| formula | space group | theory | result |
|---|---|---|---|
| Mg2HgS2Se | Imm2 | GGA-PBEsol | formation energy from the elements -1.0 eV per atom |
| alpha-cristobalite SiO2 | P41212 | SevenNet-l3i5 (machine-learned potential) | total-energy difference E − E_P6522 -8.36 meV atom⁻¹ |